Calculated properties

Q: What does rev-vdW-DF2 give for a neutral Al vacancy defect (next to 13 Cu and 1 Ru) in Al3Cu8Ru (space group P3m1) (48-atom cell, from the pure elements) (remark: doubtful: it includes the strain energy of another functional's geometry)?
A: The energy of formation is 1.82 eV.

Q: What does r2SCAN give for a neutral Ir-on-Ge antisite (site 3 of 3) in La2Ir3RhGe4 (space group P-4m2) (30-atom cell)?
A: The average outward displacement of the defect's nearest neighbors is 0.013 Å and the largest host-atom relaxation distance is 0.139 Å.

Q: What does HISS give for the HfPdZn4 (101) surface (space group P4/mmm) (11.5 Å film)?
A: The D(E) averaged from about 0.2 eV below to about 0.2 eV above EF is 0.398 states/eV per atom.

Q: What does LDA give for Ga2SSeTe (space group Cc)?
A: The directional harmonic mean hole mass ⟨1/mh*⟩⁻¹ is 0.512 m_0.

Q: What does r2SCAN give for a Se-on-I substitution in Cl2FrI (space group R-3m) (1 in 8)?
A: The total spin magnetic moment of the cell is 1 Bohr magnetons and the largest local spin magnetic moment μ_spin is 0.475 Bohr magnetons.

Q: What does PBEsol give for BaPtZn3 (space group I4mm)?
A: The lowest ω_opt(Γ) (< 0 if imaginary) is 62.18 cm⁻¹.

Task: estimate the r2SCAN+rVV10 result for Zr substituting for Zn in rock-salt ZnO (space group Fm-3m) (1 in 27).
Answer: energy of substitution -1.44 eV

Q: What does r2SCAN give for Pd3NiSb8 (space group R-3)?
A: The D(E) averaged from about 0.4 eV below to about 0.4 eV above EF is 0.327 states/eV per atom.

Task: estimate the HSE06 result for the (100) surface of PtAu4Ag4 (space group I4/mmm) (8.5 Å film).
Answer: calculated Eg 0.00 eV

Q: What does MACE-MPA-0 (machine-learned potential) give for a neutral Ag-on-Sc antisite in ScHfAg4 (space group P4/mmm) (24-atom cell, from the pure elements)?
A: The energy of formation is 1.38 eV.

Q: What does PBEsol give for Rh6Ni5Pt3 (space group Amm2)?
A: The magnetization M is 0.35 μ_B/atom.

Q: What does HSE06 give for the (100) surface of CsRb4F5 (space group C2/m) (11.6 Å film)?
A: The calculated lowest direct band-gap energy E_dir is 5.521 eV.

Q: What does AM05 give for a Pt-on-Ga substitution in zinc blende GaSb (space group F-43m) (1 in 16)?
A: The calculated energy gap between occupied and unoccupied states is 0.000 eV.

Task: estimate the HSE06 result for the GeNiO3 (0001) surface (space group R-3) (4.5 Å film).
Answer: average nearest-neighbor distance ⟨dNN⟩ 1.875 Å, vertical distance between the film's topmost and bottommost nuclei 3.126 Å and shortest interatomic distance 1.873 Å

Task: estimate the rev-vdW-DF2 result for a neutral Pt vacancy defect (site 3 of 4) in InPt9Sn2 (space group P4/mmm) (24-atom cell, from the pure elements) (remark: doubtful: it includes the strain energy of another functional's geometry).
Answer: energy of formation 0.88 eV

Task: estimate the r2SCAN result for the GaInZn (001) surface (space group C2/m) (11.9 Å film) (remark: doubtful).
Answer: D(E) averaged from about 0.2 eV below to about 0.2 eV above EF 0.353 states/eV per atom

Q: What does r2SCAN give for Al3Sc6In2GaN12 (space group P-1)?
A: The mean Ga–neighbor distance (6 nearest neighbors) is 2.168 Å.

Task: estimate the LDA result for a neutral Al vacancy defect (site 1 of 5) in Al5GaN6 (space group Amm2) (48-atom cell).
Answer: calculated widest band gap in the vicinity of the Fermi level 2.903 eV and calculated energy gap between occupied and unoccupied states 0.000 eV

Q: What does HSE06+D3 give for a 2D sheet of I2Mg (space group R-3m) (3 layers)?
A: The cleavage energy Ecl is 0.14 J/m².

Q: What does HLE17 give for a 2D sheet of Cl3INV (space group P-1) (2 layers)?
A: The EA is 7.03 eV.

Task: estimate the TASK result for a C-on-H substitution (9-fold site) in H3Pu (space group P6_3/mmc) (16.7% C) (remark: not the ground state).
Answer: D(E) averaged from about 0.4 eV below to about 0.4 eV above EF 0.739 states/eV per atom, near-EF spin polarization 94.83 %, total spin magnetic moment of the cell 8.996 Bohr magnetons and largest local spin magnetic moment μ_spin 4.724 Bohr magnetons

Q: What does rev-vdW-DF2 give for In2Se5 (space group C2/m)?
A: The directional harmonic mean hole mass ⟨1/mh*⟩⁻¹ is 0.884 m_0.

Task: estimate the PBEsol result for Nb3Pt2Ti4 (space group P-3m1).
Answer: formation energy per atom -0.52 eV/atom

Q: What does PBEsol give for a 2D sheet of F2O2W?
A: The thickness d from the bottommost to the topmost atom is 3.533 Å.